Calculated properties

- Bi4Te4SeS (space group P2/m), -2.25% uniaxial strain along [010]: HSE06+D3 longest Bi–X distance (X = first-shell neighbor) 3.058 Å, average transverse strain 0.751 %
- cinnabar-type mercury selenide, under 2 GPa: rev-vdW-DF2 calculated minimum vertical band gap 0.580 eV; vs expt.: HgSe (F-43m) at ambient pressure: band gap = 0.0 eV (zero-gap material)